Computed values

Calculations on Ga4GeSb2Te (space group I-42m) (temp. 600 K) with r2SCAN+rVV10 yield a frequency ω at which the normalized cumulative κ_L reaches 50% of 40 cm-1 and a frequency ω at which the normalized cumulative κ_L reaches 90% of 84 cm-1.
With r²SCAN, we obtain for chondrodite (Mg5Si2O8F2) (temp. 300 K) a frequency ω at which the normalized cumulative κ_L reaches 50% of 96 cm-1 and a frequency ω at which the normalized cumulative κ_L reaches 90% of 205 cm-1.
Calculations on skippenite (Bi2TeSe2) (space group R-3m) (at 600 K) with r2SCAN+rVV10 yield a frequency ω at which the normalized cumulative κ_L reaches 50% of 27 cm-1 and a frequency ω at which the normalized cumulative κ_L reaches 90% of 85 cm-1.
With r2SCAN+rVV10, we obtain for AgCuHgSnTe4 (space group I-4) (temp. 300 K) a frequency ω at which the normalized cumulative κ_L reaches 50% of 16 cm-1 and a frequency ω at which the normalized cumulative κ_L reaches 90% of 59 cm-1.